DFT results

Calculations on La on Ca's site in Ca2Mg(PO4)2·2H2O [P-1] (in the growth that favours it most) with r2SCAN with HSE06 band edges (remark: further charges may be stable) yield an E_f(q = +1, EF = E_VBM) of -2.45 eV. Calculations on a Hf-on-Y substitution (Hf_Y) in YAG (YAG) (in the growth that favours it most) with r2SCAN with HSE06 band edges (remark: further charges may be stable) yield an E_f(q = +1, EF = E_VBM) of -4.26 eV and an E_f(q = -1, EF = E_VBM) of 7.59 eV. With r2SCAN with HSE06 band edges, we obtain for a F-on-S substitution (F_S) in As1 Cu1 Ge1 S1 [R3m] (in the growth that favours it most) an E_f(q = +1, EF = E_VBM) of 0.77 eV, an E_f(q = 0, EF = E_VBM) of 1.14 eV and an E_f(q = -1, EF = E_VBM) of 1.57 eV. With r2SCAN+rVV10 with HSE06 band edges, we obtain for a Eu-on-Na substitution (Eu_Na) in Ga1 K6 Na3 Sb4 [P6_3/mmc] (in the growth that favours it most) an E_f(q = +1, EF = E_VBM) of -0.36 eV, an E_f(q = 0, EF = E_VBM) of 0.91 eV, an E_f(q = -1, EF = E_VBM) of 2.53 eV, an E_f(q = -2, EF = E_VBM) of 4.09 eV, an E_f(q = -3, EF = E_VBM) of 5.74 eV and an E_f(q = -4, EF = E_VBM) of 6.92 eV.